HCHO(ads) → HCO(ads) + H(ads) on Mo(110) at a CH2CHCH2 precoverage of 2.7 nm⁻², A = 1.12 nm² by harmonic transition-state theory on RPBE//rev-vdW-DF2 (remark: any barrier to entering the layer is left out) → log10 of the reactive sticking coefficient at 300 °C, neglecting site blocking by the layer 0.0